[collision-limit rate theory on PBE0-D3(BJ)//ωB97X-D3(BJ)] gas-phase ligand exchange Ni(CH2CHCH2)Cp + Al(N(CH3)2)3 → Ni(N(CH3)2)Cp + Al(CH2CHCH2)(N(CH3)2)2 (remark: not checked against measurements; no saddle was found, and the real rate may be far lower; one step's saddle wasn't found in DFT; needs a change of spin, so may be far slower): log10 of the upper-bound rate coefficient in cm³/(molecule·s) at the high-pressure limit (HPL) for the singlet route at 100 °C = -21.7, log10 of the upper-bound rate coefficient in cm³/(molecule·s) at the high-pressure limit (HPL) for the singlet route at 200 °C = -18.6, log10 of the upper-bound rate coefficient in cm³/(molecule·s) at the high-pressure limit (HPL) for the singlet route at 300 °C = -16.6, log10 of the upper-bound rate coefficient in cm³/(molecule·s) at the high-pressure limit (HPL) for the singlet route at 400 °C = -15.2
[a mean-field microkinetic model on rev-vdW-DF2 (worse than guessing on published processes)] thermal ALD of rhodium on Rh(111) with [RhCl(CO)2]2 as the precursor, followed by O2 and then CH3OH, doses: 10 Pa for 2 s then 100 Pa for 10 s then 100 Pa for 10 s, with 5 s purges (remark: this model missed its lab check; the model has no sink for the precursor's carbon, so any that stays limits growth; by-products leave only because the model's crowding weakens their binding; unlimited, CVD-like growth from an endless supply of gas): net growth per cycle (GPC) of Rh at 400 °C = 230 atoms/nm²
[PBE0-D3(BJ)//ωB97X-D3(BJ)] gas-phase protolysis Cu(P(CH3)3)Cp + CH3OH → Cu(P(CH3)3)(CH3O) + CpH (remark: the same calculation in ωB97M-V missed its lab check on transition metals' reaction enthalpies): molar reaction enthalpy ΔrH at T = 298 K = 80.8 kJ mol⁻¹
[r2SCAN+rVV10] bare (0001) surface of α-Al2O3, band of the symmetric C-H stretch of CH3 bonded to Si (2 modes per cell) at the reacting site after the step SiMe3Cl → SiMe3* + Cl*, cell area 1.4 nm² (remark: such values missed their lab check in r2SCAN+rVV10; other bonds also changed, which the equation doesn't show; the product may have lower forms): intensity-weighted mean harmonic frequency = 3012 cm^-1, anharmonic frequency (Morse estimate) = 2883 cm^-1, harmonic band position after H → D exchange = 2165 cm^-1
[r²SCAN] zincblende SiGe, P–F complex (P_Ge–F_i), an ordered alloy, charge 0, C3v symmetry, atom: the defect's P, with 4 Si as neighbours: Einstein wavenumber ν̃_E in the stiffest direction with the remaining atoms held fixed = 321 cm^-1, Einstein wavenumber along the intermediate principal axis (all other atoms fixed) = 321 cm^-1, lowest principal Einstein frequency of the atom with the rest of the lattice held fixed = 260 cm^-1
[ωB97M-V/SMD//B3LYP-D4] cleavage of the Sn–O bond in the tin-oxo resist model cluster Sn(CH3)2(OH)-OSn(OH)2CH3 by aqueous HCl, pathway with the new ligand coordinating to the metal first, 3 additional explicit waters, preformed etchant complex at 1 mol/L (remark: this method missed its lab check; the vibrations don't confirm a saddle; a lower path may exist; the metal has fewer neighbors than in many solids, so may react far more easily than its film; the metal may hold too few waters; ωB97M-V's barriers on metals are below measured ones; forms with a further bridge, which can be much lower, were left out): Δ‡G at 25 °C (greatest increase from the reactants or any preceding local minimum) = 22.5 kJ mol⁻¹, decadic logarithm of the Eyring–Polanyi rate per bond in s⁻¹ at 25 °C with the pre-formed etchant complex at 1 mol dm⁻³ = 8.8
[RPBE ΔSCF on r2SCAN+rVV10 geometries] clean Si-Co-Si trilayer-terminated CoSi2(111), C atom (bonded to 3 H and N; C-N 1.49 Å; one of 8 alike) of intact adsorbed Ta(NMe2)5, surface coverage 0.91 nm⁻² (remark: not checked against measurements; at best metastable, as a reacted form is lower): C 1s binding energy plus the adsorbate-free surface's work function, minus the 1s binding energy of C bonded to 3 H and N in gas-phase Ta(NMe2)5 = -0.28 eV
[r2SCAN on HSE06 geometries] gallium nitride (GaN), As–Mg complex (As_N–Mg_Ga), charge 0, spin 1/2, about C3v symmetry, nucleus: N with 3 Ga at 1.91 to 1.93 Å and 1 Mg at 2.00 Å, 3.24 Å from the atom with the most spin, mean of 3 alike: ¹⁴N NQCC = -1.88 MHz, spin-up minus spin-down electron count in the atom's Voronoi cell = 0.071 electrons
[PBEsol on r2SCAN+rVV10 geometries] ferroelectric Pca2_1 Hf0.5Zr0.5O2(001) film sandwiched between W(110) electrodes under short-circuit conditions, 8-cation-layer ordered-alloy film, bcc-W electrodes strained to the film lattice, monodomain, sharp interfaces, P relative to cubic fluorite, topmost cation layer fully substituted with Y, 1/2 O vacancies at the top interface per cation in that layer, P pointing away from the top electrode (remark: not checked against measurements): out-of-plane E-field in the film (negative if depolarizing) = -3.1 MV/cm
[rev-vdW-DF2] Sn substituting for one Si atom at a depth of 2.6 Å in Si/Ti-terminated Ti5Si3(0001) (remark: this method missed its lab check on pure metals): substitution energy E_sub (Sn from solid α-Sn, Si to solid Si) = 1.42 eV, ΔE_seg (this site minus the equivalent site at 5.1 Å depth) = -0.04 eV
[harmonic transition-state theory on RPBE//rev-vdW-DF2] bond-breaking step HCHO* → HCO* + H* on chlorine-precovered molybdenum (110), 8.9 Cl nm⁻², surface cell area 1.12 nm² (remark: the layer rearranges into a higher form than its reference, and a lower one may exist; any barrier to entering the layer is left out): log₁₀ of the reaction probability per gas-surface collision at 300 °C, without blocking by the layer = -15.4
[rev-vdW-DF2] gaseous HfC17H35NO5, the monomer of Hf2(C8H14NO2)2(OiPr)6 (C8H14NO2 has SMILES COCCN=C(C)C=C(C)[O-]), from the crystal with space group P-1, 1 formula unit per primitive cell, hypothetical packing copied from the Zr analogue: dipole moment magnitude = 4.79 D, harmonic wavenumber of the lowest-frequency vibrational mode = 17 cm^-1